First-principles data

When the band of the rock of CH3 bonded to C (mixed with the rock of CH2 bonded to two C; rock of CH2 bonded to C and Si; the lower in wavenumber of 2 such; one mode per cell) at the reacting site after the step Si-H* + Si(nPr)(OMe)3 → Si-Si(nPr)(OMe)2* + MeOH on Si(100)-(2×1), with one H on each dimer atom (1.2 nm² cell) is calculated with PBEsol (remark: not checked against measurements; the product may have lower forms), the out-of-plane IR intensity per cell is 8.1 km/mol.

When the band of the O-H stretch of OH bonded to Si (2 modes per cell) on amorphous SiO2 surface with 4.1 OH groups per nm² (in-plane cell area of 1.5 nm²) is calculated with r2SCAN+rVV10 (remark: not checked against measurements; one small patch, and a learned potential made the glass), the out-of-plane IR intensity per cell is 65 km/mol.